Calculated properties

Li4SO (P4/mmm); DFT (LDA) (remark: doubtful: the cell and its end members may not have kept one structure); energy of mixing from Li2O and Li2S in the Fm-3m structure 134.3 meV/atom